Calculated properties

| Crystal | Space group | Functional | Remark | Result |
|---|---|---|---|---|
| fersmite (CaNb2O6) | - | Boltzmann equation in the hybrid HSE06 | - | ratio of coherences' conductivity κ_C to total lattice thermal conductivity at 300 K (Boltzmann equation, HSE06) 15.00 %; lattice thermal conductivity anisotropy ratio κ_max/κ_min at 300 K (BTE, HSE06) 1.95; smallest eigenvalue of the HSE06 κ_l tensor at 300 K 2.86 W/m-K; phonon ⟨Γ/ω⟩ at 300 K (HSE06, BTE) 2.10 %; mean phonon thermal conductivity at 300 K from Boltzmann transport with the HSE06 hybrid functional 3.79 W/m-K |
| ordered Ga0.75Al0.25P | I-42m | Boltzmann equation in the hybrid HSE06 | - | ratio of coherences' conductivity κ_C to total lattice thermal conductivity at 300 K (Boltzmann equation, HSE06) 0.00 %; lattice thermal conductivity anisotropy ratio κ_max/κ_min at 300 K (BTE, HSE06) 1.01; lowest principal lattice thermal conductivity (LTC) at 300 K from an HSE06 phonon BTE calculation 57.99 W/m-K; mean fractional phonon linewidth ⟨Γ/ω⟩ at T = 300 K from HSE06 0.6 %; mean phonon thermal conductivity at 300 K from Boltzmann transport with the HSE06 hybrid functional 58.25 W/m-K |
| Cu2In2SeS3 | C2 | Boltzmann equation in the hybrid HSE06 | - | ratio of coherences' conductivity κ_C to total lattice thermal conductivity at 300 K (Boltzmann equation, HSE06) 1.60 %; κ_lat anisotropy (most conductive over least conductive direction) at T = 300 K in HSE06 1.25; smallest eigenvalue of the HSE06 κ_l tensor at 300 K 6.25 W/m-K; mean fractional phonon linewidth ⟨Γ/ω⟩ at T = 300 K from HSE06 2.7 %; mean phonon thermal conductivity at 300 K from Boltzmann transport with the HSE06 hybrid functional 6.89 W/m-K |
| scheelite-type LaAsO4 | - | Boltzmann equation in the hybrid HSE06 | - | ratio of coherences' conductivity κ_C to total lattice thermal conductivity at 300 K (Boltzmann equation, HSE06) 4.33 %; lattice thermal conductivity anisotropy ratio κ_max/κ_min at 300 K (BTE, HSE06) 1.43; lowest principal lattice thermal conductivity (LTC) at 300 K from an HSE06 phonon BTE calculation 4.53 W/m-K; phonon ⟨Γ/ω⟩ at 300 K (HSE06, BTE) 1.33 %; average lattice thermal conductivity at 300 K (HSE06) 5.83 W/m-K |
| GaAl2N3 | Cm | Boltzmann equation in the hybrid HSE06 | - | ratio of coherences' conductivity κ_C to total lattice thermal conductivity at 300 K (Boltzmann equation, HSE06) 0.10 %; lattice thermal conductivity anisotropy ratio κ_max/κ_min at 300 K (BTE, HSE06) 1.48; lowest principal lattice thermal conductivity (LTC) at 300 K from an HSE06 phonon BTE calculation 104.60 W/m-K; phonon ⟨Γ/ω⟩ at 300 K (HSE06, BTE) 0.27 %; mean phonon thermal conductivity at 300 K from Boltzmann transport with the HSE06 hybrid functional 129.22 W/m-K; directionally averaged HSE06 κ_L at 300 K with 20 nm grains 14.5 W/m-K |
| InF3 | R-3c | Boltzmann equation in the hybrid HSE06 | relaxed again to an a axis 6% longer than its try's | ratio of coherences' conductivity κ_C to total lattice thermal conductivity at 300 K (Boltzmann equation, HSE06) 12.70 %; lattice thermal conductivity anisotropy ratio κ_max/κ_min at 300 K (BTE, HSE06) 1.34; lowest principal lattice thermal conductivity (LTC) at 300 K from an HSE06 phonon BTE calculation 2.61 W/m-K; mean fractional phonon linewidth ⟨Γ/ω⟩ at T = 300 K from HSE06 4.9 %; average lattice thermal conductivity at 300 K (HSE06) 2.9 W/m-K |
| CsTbTe4 | P4/nbm | Boltzmann equation in the hybrid HSE06 | - | ratio of coherences' conductivity κ_C to total lattice thermal conductivity at 300 K (Boltzmann equation, HSE06) 8.82 %; lattice thermal conductivity anisotropy ratio κ_max/κ_min at 300 K (BTE, HSE06) 2.91; lowest principal lattice thermal conductivity (LTC) at 300 K from an HSE06 phonon BTE calculation 0.42 W/m-K; mean fractional phonon linewidth ⟨Γ/ω⟩ at T = 300 K from HSE06 2.7 %; average lattice thermal conductivity at 300 K (HSE06) 0.956 W/m-K |
| SrMg2Sb2 | P-3m1 | Boltzmann equation in the hybrid HSE06 | - | ratio of coherences' conductivity κ_C to total lattice thermal conductivity at 300 K (Boltzmann equation, HSE06) 1.05 %; lattice thermal conductivity anisotropy ratio κ_max/κ_min at 300 K (BTE, HSE06) 1.10; lowest principal lattice thermal conductivity (LTC) at 300 K from an HSE06 phonon BTE calculation 6.46 W/m-K; phonon ⟨Γ/ω⟩ at 300 K (HSE06, BTE) 1.01 %; average lattice thermal conductivity at 300 K (HSE06) 6.87 W/m-K |